hexagonal Ga3Pd2PtMg3 [P-62m], (10-10) facet, 18.0 Å thick film; TM; work function: 4.1 eV
tetragonal CoRh2Mo [I4/mmm]; hybrid DFT (HSE06); theoretical energy gap: 0.0 eV
tetragonal CuY2La [P4/mmm]; hybrid DFT (HSE06); D(E) averaged from about 0.2 eV below to about 0.2 eV above EF: 0.895 states/eV per atom; average band velocity magnitude at EF: 4.093 10⁵ m/s
TiTaAl, (10-10) film, about 8 Å thick; mBEEF; D(E) averaged from about 0.2 eV below to about 0.2 eV above EF: 0.849 states/eV per atom
hexagonal FeCN2 (iron(II) carbodiimide) [P63/mmc], (11-20) facet, 6.1 Å thick film; DFT (r2SCAN) (remark: not the ground state; doubtful); IP: 4.3 eV
monoclinic Al2PdPt8 [C2/m], (001) facet, 17.8 Å thick film; DFT (PBEsol); D(E) averaged from about 0.2 eV below to about 0.2 eV above EF: 0.828 states/eV per atom
trigonal Al8Cu2MoNb [P312], point defect V(Al)⁰ (next to 6 Al, 3 Cu and 3 Nb), 36 atoms/cell; DFT (r2SCAN); D(E) averaged from about 0.4 eV below to about 0.4 eV above EF: 0.474 states/eV per atom
InAlBP3 [Imm2], (010) surface, 9.2 Å film; DFT (r2SCAN); work function: 4.9 eV